DFT results

r²SCAN gives Ag8Au2In(110) [C2/m, monoclinic] (7.9 Å thick film) a surface energy of 1.03 J/m².

PET-OMat-S (machine-learned potential) predicts that BiSe5Y6(010) [C2/m, monoclinic] (12.3 Å thick film) has a surface energy of 0.72 J/m².

PET-OMat-S (machine-learned potential) gives Co5Ir(10-10) [P-62m, hexagonal] (15.1 Å thick film) a surface energy of 2.49 J/m².

r²SCAN gives CsFI(110) [I4/mmm, tetragonal] (6.2 Å thick film) a surface energy of 0.08 J/m².

HSE06 gives Cd2O6WZn(010) [P21/c, monoclinic] (5.5 Å thick film) a surface energy of 0.59 J/m².

MACE-MPA-0 (machine-learned potential) gives Ag3AuMg(110) [Cmcm, orthorhombic] (7.9 Å thick film) a surface energy of 0.91 J/m².

r²SCAN predicts that GeSb2Ti5(101) [I4/mcm, tetragonal] (4.6 Å thick film) has a surface energy of 1.39 J/m².

PBEsol predicts that HfInNTi(11-20) [P-3m1, trigonal] (7.9 Å thick film) has a surface energy of 1.98 J/m².

rev-vdW-DF2 predicts that the (10-10) surface of VCu2 [P6/mmm] (14.3 Å film) (remark: doubtful: it includes the strain energy of another functional's geometry) has a surface energy of 2.54 J/m².

PBEsol predicts that AgAuPt2Sc4(11-20) [R-3m, rhombohedral] (9.3 Å thick film) has a surface energy of 1.29 J/m².

LDA predicts that ordered K0.5Na0.5HgBr3(11-20) [R-3, rhombohedral] (3.6 Å thick film) (remark: doubtful: it includes the strain energy of another functional's geometry) has a surface energy of 0.26 J/m².

HSE06 gives LuRhSn(10-10) [P-62m, hexagonal] (19.5 Å thick film) (remark: doubtful: it includes the strain energy of another functional's geometry) a surface energy of 1.48 J/m².

HSE06 gives the (100) surface of Rb4GaI5 [I4] (5.6 Å film) (remark: doubtful: it includes the strain energy of another functional's geometry) a surface energy of 0.10 J/m².

r²SCAN predicts that Mo3NbTi2(010) [Amm2, orthorhombic] (8.7 Å thick film) has a surface energy of 2.52 J/m².

r²SCAN gives rutile molybdenum dioxide(101) [P42/mnm, tetragonal] (10.4 Å thick film) a surface energy of 1.46 J/m².

PBEsol predicts that AuBa2Mg(110) [P4/mmm, tetragonal] (11.4 Å thick film) has a surface energy of 0.44 J/m².

BEEF-vdW predicts that Ga3Ni2Ru(101) [P4/mmm, tetragonal] (8.4 Å thick film) (remark: doubtful: it includes the strain energy of another functional's geometry) has a surface energy of 1.76 J/m².

PET-OMat-S (machine-learned potential) predicts that Ge6Ni6V(10-11) [P6/mmm, hexagonal] (11.3 Å thick film) has a surface energy of 1.16 J/m².

LDA gives CSi4(110) [I41/amd, tetragonal] (9.9 Å thick film) a surface energy of 1.31 J/m².

r²SCAN predicts that CuMg3Rh2(110) [P4/mmm, tetragonal] (8.9 Å thick film) has a surface energy of 1.53 J/m².

LDA predicts that the (11-20) surface of CoCuSnBi [P3m1] (4.1 Å film) (remark: doubtful: it includes the strain energy of another functional's geometry) has a surface energy of 1.18 J/m².

PBEsol gives the (110) surface of ScNi [Pm-3m] (4.4 Å film) a surface energy of 1.37 J/m².

HISS predicts that the (100) surface of TiSbTe [Immm] (11.1 Å film) (remark: doubtful: it includes the strain energy of another functional's geometry) has a surface energy of 1.01 J/m².

PBEsol+SOC gives NdRhSi3(100) [I4mm, tetragonal] (4.2 Å thick film) a surface energy of 1.47 J/m².